Calculated properties

Q: What does SevenNet-l3i5 (machine-learned potential) give for ordered In0.625Ga0.375As in Pmm2 (Pmm2 order with 38% unlike pairs)?
A: The elastic-constant Debye temperature TD is 235.9 K.

Task: estimate the RPA@r²SCAN result for Ga2AlN3 in F222.
Answer: total energy with respect to the C2221-ordered phase 0.570 meV per atom

Q: What does DFT (PBEsol) give for TiVCr2N4 in Pmmm (remark: doubtful)?
A: The E_form is -1.07 eV/atom.

Task: estimate the PET-OMat-S (machine-learned potential) result for Sc2TaFe in Imm2.
Answer: E_form -0.03 eV/atom

Task: estimate the HSE06 hybrid DFT result for MgAl2GeN4 in I-42m.
Answer: computed minimum direct energy gap 4.747 eV, VRH shear modulus G 110.1 GPa, E_VRH 277.4 GPa, C11 284.2 GPa, C12 137.2 GPa and C13 158.6 GPa

Q: What does r²SCAN+rVV10 give for PtTaF6 in C2/m (-2.4% biaxial strain in the (100) plane)?
A: The maximum first-shell Pt–neighbour separation r_max is 2.158 Å.

Q: What does rMS-RPBEl give for CaPt6B2 in P6/mmm (at 4.5 GPa)?
A: The electronic density of states near the Fermi level (within about 0.2 eV) is 0.292 states/eV per atom.

Task: estimate the OFR2 result for Co2PtTiSi2 in P-4m2.
Answer: E_form -0.27 eV/atom

Q: What does PBEsol+D3(BJ) give for In6N3P2As in Pmm2 (remark: doubtful: it includes the strain energy of another functional's geometry)?
A: The E_form is 0.16 eV/atom.

Q: What does DFT (PBEsol) give for Mn3Zn11 in Immm (-3% biaxial strain in the (001) plane)?
A: The lattice constant a is 2.576 Å, the unit cell dimension b is 11.29 Å, the unit-cell parameter c is 12.86 Å, the D_calc is 7.848 g/cc, the mean NN distance is 2.485 Å and the distance from zinc to the closest atom in its first coordination shell is 2.426 Å.

Task: estimate the DFT-LDA result for Cd3PbSe4 in Pm-3m (on the lattice of Cd3PbS4).
Answer: Poisson's ratio from the Hill-averaged bulk and shear moduli 0.348, polycrystalline longitudinal sound velocity 4.611 km/s, transverse elastic wave velocity in the polycrystal 2.228 km/s and elastic-constant Debye temperature TD 271.3 K

Task: estimate the DFT (PBEsol) result for Fe4CoSb4 in I4/m.
Answer: E_form 0.01 eV/atom

Q: What does PET-OMat-S (machine-learned potential) give for Mo4GeC2P in P-6m2?
A: The average volume per atom is 13.0 Å³/atom.

Task: estimate the N12 result for URhGa in P-62m.
Answer: E_form -0.65 eV/atom

Task: estimate the r2SCAN meta-GGA result for LaNiGa5 in P4/mmm.
Answer: bulk modulus 80 GPa

Q: What does r2SCAN meta-GGA give for Rh4Ni2In2BC in I4/mmm?
A: The lattice constant a is 5.795 Å, the unit-cell parameter c is 7.754 Å, the D_calc is 9.967 g/cc and the mean NN distance is 2.144 Å.

Task: estimate the HSE06 hybrid DFT result for BaCaIrZn6 in P3m1.
Answer: computed E_gap 0.00 eV

Q: What does DFT (PBEsol) give for ordered Cd0.75Hg0.25Te in Fmm2 (+0.75% uniaxial strain along [110]) (remark: doubtful: it relaxed to a cell whose proportions differ from the given one's by over 8%)?
A: The me* is 0.02 m₀.

Task: estimate the rev-vdW-DF2 result for PtNb2S6 in C2/m.
Answer: average volume per atom 19.3 Å³/atom

Task: estimate the HSE06 hybrid DFT result for FeCo10Ni in Pmm2 (at 15 GPa).
Answer: electronic density of states near the Fermi level (within about 0.4 eV) 0.334 states/eV per atom, DOS spin polarization near EF -39.79 % and maximum site-projected spin moment 3.169 μB

When SnS (Pnma) is measured, the formation enthalpy is -100 kJ/mol (298 K).
Q: What does RPA@r²SCAN give for SnS in Pmn21 (remark: doubtful: it includes the strain energy of another functional's geometry)?
A: The E_form is -0.47 eV/atom.

Q: What does DFT (PBEsol) give for Ta4Rh in I4/m (-3% biaxial strain in the (001) plane)?
A: The average volume per atom is 16.4 Å³/atom.

Q: What does MACE-MPA-0 (machine-learned potential) give for Ti7Rh6 in R-3m?
A: The VRH shear modulus G is 54.37 GPa, the E_VRH is 147.5 GPa, the C11 is 266.8 GPa, the C12 is 100.1 GPa, the C13 is 136.7 GPa and the C33 is 259.8 GPa.

Q: What does r²SCAN+rVV10 give for W4SeTe7 in Pm (+2.4% uniaxial strain along [100])?
A: The lattice constant a is 6.231 Å, the unit cell dimension b is 3.499 Å, the unit-cell parameter c is 14.09 Å, the D_calc is 9.229 g/cc, the mean NN distance is 2.683 Å and the distance from tellurium to the closest atom in its first coordination shell is 2.719 Å.